Calculated properties

| Formula | Space group | System | Theory | Remark | Result |
|---|---|---|---|---|---|
| zinc-blende GaAs | F-43m | Be substitutional on Ga next to an As-site vacancy (BeGa–VAs), charge -1, spin 1/2, about Cs symmetry, nucleus: Ga with 3 As at 2.51 to 2.64 Å and 1 Ga at 2.85 Å, 3.55 Å from the atom with the most spin, mean of 2 alike | HSE06 | this charge is never the stable one | integrated spin magnetization in the atom's Voronoi volume 0.045 electrons; PAW-sphere s spin population of the atom 0.013 electrons; spin-up minus spin-down p occupation in the atom's PAW sphere 0.009 electrons; d-orbital spin population in the atom's PAW sphere 0.007 electrons |
| amorphous SiO2 with 4.1 Si-CH3 per nm² | - | surface O atom (bonded to Si, and to N of the adsorbate; 1.6 Å below the adsorbate-free surface's top heavy atom) beside adsorbed atomic N, coverage 0.69 per nm² | r²SCAN on r²SCAN+rVV10 geometries | one small patch, and a learned potential made the glass; at best metastable, as a reacted form is lower; a bond of the surface opens | ground-state QTAIM charge of O -0.97 e; O Bader charge (core-hole state, incl. hole charge) -0.58 e; on-site spin magnetic moment μ$_s$ of O (ground state, no core hole) 0.14 μB; O atomic spin moment (core-hole state) 0.04 μB |
| single Zn adatom on 1L-MoSe$_2$ | - | - | transition-state theory on PBEsol with r²SCAN+rVV10's prefactor | the same calculation in r2SCAN+rVV10 missed its lab check on barriers; only a scale, as the barrier is under 3 kT | rate constant k$_{hop}$(25 °C) per path, easiest direction 1.4e+11 s⁻¹; rate constant k$_{hop}$(100 °C) per path, easiest direction 2e+11 s⁻¹; rate constant k$_{hop}$(250 °C) per path, easiest direction 3.1e+11 s⁻¹; rate constant k$_{hop}$(400 °C) per path, easiest direction 3.9e+11 s⁻¹ |
| polar orthorhombic (Pca21) Hf0.5Zr0.5O2 with Ga on 12.5% of the cation sites and compensating vacancies on 3.12% of the O sites | - | clamped to the polar phase's (111) plane at 0% biaxial strain, in its own lowest orientation, one quasi-random Hf14Zr14Ga4O62 cell | r²SCAN+rVV10 | not checked against measurements | min(a$_{pc}$, b$_{pc}$, c$_{pc}$) 5.013 Å; intermediate edge length of the pseudocubic cell 5.073 Å; pseudocubic long-axis length 5.248 Å |
| gas-phase protolysis Cu(dmap)2 + N2H4 → Cu(NH2NH)(dmap) + Hdmap | - | Hdmap: 1-dimethylamino-2-propanol, dmap: 1-dimethylamino-2-propoxide | PBE0-D3(BJ)//ωB97X-D3(BJ) | the same calculation in ωB97M-V missed its lab check on activation energies; the saddle lies below the separated products | activation enthalpy at 298 K relative to the separated reactants on the doublet surface 21.0 kJ/mol |
| gaseous TaF4(OH) | - | name: tetrafluoro(hydroxo)tantalum | G0W0@ωB97X-D3(BJ)//ωB97X-D3(BJ) | not checked against measurements | binding energy of occupied level 7 counted down from the HOMO, degenerate levels counted once 16.8 eV; binding energy of occupied level 8 counted down from the HOMO, degenerate levels counted once 17.2 eV; binding energy of occupied level 9 counted down from the HOMO, degenerate levels counted once 17.7 eV; binding energy of occupied level 10 counted down from the HOMO, degenerate levels counted once 19.0 eV; binding energy of occupied level 11 counted down from the HOMO, degenerate levels counted once 32.3 eV; binding energy of occupied level 12 counted down from the HOMO, degenerate levels counted once 36.0 eV |
| orthorhombic YF$_3$ | Pnma | Br substitutional on F (BrF), 4c site, nearest neighbors 3 Y + 8 F, mean bond length 2.63 Å, growth limit giving the lowest formation energy, Δμ(Br) = -2.82 eV and Δμ(F) = -5.93 eV vs. the elemental phases | r²SCAN with HSE06 band edges | not checked against measurements | defect formation energy at the valence band maximum (q = +2) -2.63 eV; defect formation energy at the valence band maximum (q = +1) -0.47 eV; defect formation energy at the valence band maximum (q = 0) 2.21 eV; defect formation energy at the valence band maximum (q = -1) 11.67 eV; defect formation energy at the valence band maximum (q = -2) 21.10 eV; defect formation energy at the valence band maximum (q = -3) 30.49 eV |
| polar o-phase (Pca21) Hf$_{0.5}$Zr$_{0.5}$O$_2$ (111) film with 5 layers of metal ions and vacuum on both sides | - | 1:1 replacement of O with NH on both faces, 2 per face per 45 Å² cell, Hf and Zr occupying alternate planes, polar along c | r²SCAN+rVV10 | not checked against measurements | cation off-centering with respect to the anion sublattice in the middle of the film, toward the positive face 0.074 Å |
| C* on Sc-terminated ScSi(010) | - | lattice axes ordered c < a < b, 1.7 C/nm², energetically most favourable site | rev-vdW-DF2 | this method missed its lab check on pure metals | ΔE$_{ads}$(C) vs. CH$_4$(g) − 2 H$_2$(g) (< 0 exothermic) 2.44 eV |
| beta-Si$_3$N$_4$ | - | Si on the N site next to Si on the N site (SiN–SiN), charge +1, spin 1/2, on the N site with 3 Si at a mean 1.73 Å and the N site with 3 Si at a mean 1.73 Å, about C3 symmetry, nucleus: N with 3 Si at 1.72 to 1.74 Å, 3.15 Å from the atom with the most spin, mean of 6 alike | DD-PBE0 on HSE06 geometries | this charge is never the stable one | isotropic hyperfine parameter A$_{iso}$ of ¹⁴N 1.86 MHz; ¹⁴N anisotropic hyperfine constant b (A∥ = a + 2b) 0.93 MHz; C$_Q$(¹⁴N) -2.13 MHz; integrated spin magnetization in the atom's Voronoi volume 0.016 electrons |
| gas-phase abstraction Ru(dmbd)(CO)3 + Br → Ru(CH3C(CH2)C(CH2)CH2)(CO)3 + HBr | - | dmbd: 2,3-dimethylbutadiene | PBE0-D3(BJ)//ωB97X-D3(BJ) | the same calculation in ωB97M-V missed its lab check on activation energies; the saddle lies below the separated products | activation enthalpy at 298 K relative to the separated reactants on the doublet surface -1.2 kJ/mol |
| non-polar orthorhombic (Pbcn) HfO2 with Y on 6.25% of the cation sites and Mo on 3.12% of the cation sites | - | stress-free, one quasi-random Hf29Y2MoO64 cell | LDA | not checked against measurements | min(a$_{pc}$, b$_{pc}$, c$_{pc}$) 4.907 Å; intermediate edge length of the pseudocubic cell 5.150 Å; pseudocubic long-axis length 5.640 Å |
| a shorted capacitor of tetragonal (P4mm) PbTiO3 (001) between VN(001) electrodes | - | 16 cation planes thick, ending in TiO2 below and PbO above, rock-salt VN strained to fit the film, abrupt single-domain model, polarized toward the top interface, planes counted from the interface that the polarization points away from | r²SCAN+rVV10 | not checked against measurements; the electrode is strained by up to 5.3% | layer-averaged cation Bader charge (cation layer 1) 2.26 e; layer-averaged cation Bader charge (cation layer 2) 1.43 e; layer-averaged cation Bader charge (cation layer 3) 2.29 e; layer-averaged cation Bader charge (cation layer 4) 1.43 e; layer-averaged cation Bader charge (cation layer 5) 2.29 e; layer-averaged cation Bader charge (cation layer 6) 1.43 e |
| NbAl3 | I4/mmm | D022 structure, in compression along [001], other stresses relaxed | r2SCAN | - | transverse strain perpendicular to the loading direction and to [100] at 12% compressive strain 3.2 %; transverse strain perpendicular to the loading direction and to [100] at 14% compressive strain 4.3 %; transverse strain perpendicular to the loading direction and to [100] at 16% compressive strain 5.6 % |
| amorphous indium gallium zinc oxide with an atomic ratio of In:Ga:Zn = 2:3:1 | - | O atom (neighbours Ga at 1.86 Å (which has 4 O), Zn at 1.88 Å (4 O), In at 2.10 Å (6 O)), defect-free, melt-quenched sample 8 | r2SCAN | not checked against measurements; a learned potential made the glass | initial-state chemical shift of the O 1s binding energy from its mean in the defect-free film -0.19 eV |
| adsorbate-free Ir (111) facet | - | C atom (in C5O5W; bonded to O and W; one of 3 alike) of the adsorbed product of the step W(CO)6 → W(CO)5* + CO*, adsorbed at a surface density of 0.98 × 10¹⁴ per cm² | r²SCAN ΔSCF on r²SCAN+rVV10 geometries | its lab check passed, but had no case like this; the product may have lower forms | E$_B$(C 1s) (E$_F$ = 0, calibrated to one experimental line) 285.66 eV |
| RuCp2 adsorbed on Ru(10-15) precovered with 1.8 (Cp) per nm² | - | slab area 1.69 × 10⁻¹⁴ cm² per cell | rev-vdW-DF2 | this method missed its lab check on clean surfaces; an adsorbate's ring lies on the surface, and has nearly left its metal | adsorption energy ΔE$_{ads}$ (exothermic negative) -2.59 eV |
| W2C | P-31m | Nb migration by the vacancy mechanism, on W's site, paired with a vacancy of W | optB86b-vdW on r²SCAN geometries | not checked against measurements | vacancy–solute binding energy, positive for attraction 0.03 eV |
| decomposition of adsorbed CH$_3$CH(CH$_2$)CH$_3$ to adsorbed CH$_3$C(CH$_2$)CH$_3$ and adsorbed H on aluminum-terminated θ-CuAl$_2$(001) with 8.2 preadsorbed nitrogen atoms per square nanometer | - | slab area 1.46 × 10⁻¹⁴ cm² per cell | harmonic transition-state theory on r²SCAN+rVV10//rev-vdW-DF2 | the same calculation in rev-vdW-DF2 missed its lab check on clean surfaces' barriers; the surface itself rearranges; the layer rearranges into a higher form than its reference, and a lower one may exist; the layer rearranges into a lower form than its reference; the layer has a lower arrangement that the search missed; the search may have missed a lower arrangement of the layer; may include a further rebuilding of the surface | log10 of the reverse rate constant in s⁻¹ at 300 °C, per site at unit coverages 4.3 |
| HfO$_2$ | - | O primary knock-on atom (PKA), 192-atom monoclinic baddeleyite cell at 0 K, a < b < c setting, β = 99°, one event with 22.6 eV transferred to an atom bound to 3 Hf, knocked approximately 3° away from [010] and 40° away from a bonded neighbour, with the O atom 2.5 Å ahead lying 1.2 Å off the initial line of flight | HSE06 on r²SCAN geometries | not checked against measurements | trajectory maximum of E$_{pot}$ − E$_{pot}$(perfect crystal) 15.42 eV |
| tetragonal P42/nmc HfO$_2$ with Sc and P substituting 6.25% and 6.25% of the cations, respectively | - | relaxed lattice parameters and positions (zero stress), one Hf$_{28}$Sc$_2$P$_2$O$_{64}$ SQS, no configurational averaging | r²SCAN+rVV10 | not checked against measurements; the tetragonal cell is distorted, and is tetragonal only on average | min(a$_{pc}$, b$_{pc}$, c$_{pc}$) 5.043 Å; intermediate edge length of the pseudocubic cell 5.067 Å; pseudocubic long-axis length 5.165 Å |
| amorphous Ga-Zn oxide (Ga:Zn = 1:1) | - | O atom (bonded to 2 Ga and 1 Zn; 3.15 Å from the defect) at interstitial H (charge -1; as a hydroxyl; nearest metals Ga at 2.5 Å, Zn at 2.6 Å, Zn at 2.8 Å, Zn at 2.8 Å and Ga at 3.1 Å) | r2SCAN | such values missed their lab check; a learned potential made the glass; metals trap two of the electrons; includes a lasting rearrangement of the glass | C_Q (e²qQ/h) of ¹⁷O 5.70 MHz; electric-field-gradient (EFG) asymmetry η 0.16 |
| a-Si:H with 10 at.% H (H$_{12}$Si$_{108}$ model) | - | one Xe atom, most favorable site in one cell, center to nearest glass atom 2.47 Å before insertion, shortest contact after insertion 2.77 Å for Xe–H, no thermal motion | r²SCAN+rVV10 | a learned potential made the glass | rigid-host harmonic ω$_{max}$ of the guest 80 cm⁻¹; ω$_{harm}$ of the guest (2nd highest mode, fixed host) 60 cm⁻¹; guest harm. vib. freq. (3rd highest, glass fixed) 40 cm⁻¹ |
| substitutional chlorine impurity (Cl_O) in an amorphous oxide of Ga and Zn in the atomic ratio 5:1 | - | - | DD-PBE0 | a learned potential made the glass; not checked against measurements | standard deviation over sites of the Fermi level, counted upwards from the conduction band minimum, at which the ion takes two electrons and parts into a neutral O vacancy and a distant ion (charge +1) 0.33 eV |